{"compound": "Er3Si5 on BeTe(001)", "method": "r2SCAN", "interface energy per unit area [J m⁻²]": -0.418}
{"compound": "Tm/BAs(001) contact", "method": "r2SCAN", "interface energy per unit area [J m⁻²]": -1.34}
{"compound": "Cd on GaP(001)", "method": "r2SCAN", "interface energy per unit area [J m⁻²]": 0.765}
{"compound": "Ni2Ge/Ge(001) contact", "method": "r2SCAN", "interface energy per unit area [J m⁻²]": 1.00}
{"compound": "RuAl/GaAs(110) contact", "method": "r2SCAN", "interface energy per unit area [J m⁻²]": 1.26}
{"compound": "BaSi6 on SiGe(110)", "method": "r2SCAN", "interface energy per unit area [J m⁻²]": 0.282}
{"compound": "V on SiGe(110)", "method": "r2SCAN", "interface energy per unit area [J m⁻²]": 0.221}
{"compound": "YSi/AlAs(001) contact", "method": "r2SCAN", "interface energy per unit area [J m⁻²]": -0.464}
{"compound": "V/GaAs(110) contact", "method": "r2SCAN", "interface energy per unit area [J m⁻²]": 0.255}
{"compound": "RuO2/InP(001) contact", "method": "r2SCAN", "interface energy per unit area [J m⁻²]": -2.30}
{"compound": "Tl/Ge(001) contact", "method": "r2SCAN", "interface energy per unit area [J m⁻²]": 0.676}
{"compound": "Zr/Ge(110) contact", "method": "r2SCAN", "interface energy per unit area [J m⁻²]": -1.68}